First-principles data

Formula  Method  Remark  Result
one C atom on suspended graphene with a hexavacancy whose 6 rim carbons are each passivated by one H  r²SCAN+rVV10  not checked against measurements; roughly relaxed, and needn't be a minimum or a saddle  energy relative to the gas-phase atom at the neck of the widest pore 0.30 eV
Sc adatom on a free-standing 1T-HfS2 monolayer containing a single top-layer S vacancy  HSE06+rVV10 on r²SCAN+rVV10 geometries  the same calculation in r2SCAN+rVV10 missed its lab check; may not be converged  energy at the top of the pass-through barrier, relative to the atom far from the sheet -1.49 eV; energy change from an adatom on the pristine sheet to the transition state for crossing the sheet 2.35 eV